Computed values

Task: estimate the r2SCAN ΔSCF on r2SCAN+rVV10 geometries result for a surface Rh atom (bonded to 9 Rh, and to 2 C of the adsorbate; 0.1 Å above the adsorbate-free surface's top heavy atom; one of 2 alike) beside intact adsorbed pyridine on bare Rh(111) (coverage 1.01 per nm²) (remark: its lab check passed, but had no case like this).
Answer: EB(Rh 3d5/2) (EF = 0, calibrated to one experimental line) 307.12 eV, XPS chemical shift of Rh 3d5/2 from the substrate component -0.10 eV, initial-state part of BE(Rh 3d5/2) − BE(substrate Rh 3d5/2) -0.36 eV and final-state component of the Rh 3d5/2 CLS (referenced to the substrate line) 0.26 eV